Calculated properties

Formula & Space group & Case & Theory & Result \\
\hline
La$_4$Ni$_6$Au$_2$SiGe$_7$ & I$\bar{4}$2m & - & SevenNet-0 (machine-learned potential) & lowest optical phonon frequency at Γ (imaginary shown as negative) 32.91 cm⁻¹ \\
NaCl-type yttrium monoselenide & - & under 3 GPa pressure & DFT (PBEsol) & density of states within about 0.2 eV of the Fermi energy 0.471 states/eV per atom; Fermi velocity averaged over the Fermi surface 8.797 10⁵ m/s \\